Computed values

TiSi (P63/mmc), (10-10) surface, 8.9 Å film; DFT-PBEsol; density of states within about 0.2 eV of the Fermi level 0.633 states/eV per atom